## clean TiN(100) vs. a-SiO2 with 4.1 OH/nm², initial uptake of tricarbonyl(trimethylenemethane)ruthenium after the inhibitor methanethiol (100 Pa; a full layer wherever it stays), precursor pressure of 10 Pa
transition-state theory on r²SCAN+rVV10 (no better than guessing on published processes) results
remark: this method missed its lab check on sticking probabilities; first steps on ideal surfaces, not a film's selectivity; one patch of a glass that a learned potential made; the limits are for a further step that takes 1 s or no time; the reference surface relaxed to a lower form; the slab has a lower form; this approach missed its lab check on selectivity; uptake on TiN(100) is rough
lower limit of log10 of the uptake rate on TiN(100) over that on SiO2 (150 °C): -16.5
lower limit of log10 of the uptake rate on TiN(100) over that on SiO2 (250 °C): -13.5
lower limit of log10 of the uptake rate on TiN(100) over that on SiO2 (350 °C): -11.4
upper limit of log10 of the uptake rate on TiN(100) over that on SiO2 (150 °C): -12.9
upper limit of log10 of the uptake rate on TiN(100) over that on SiO2 (250 °C): -9.1
upper limit of log10 of the uptake rate on TiN(100) over that on SiO2 (350 °C): -5.7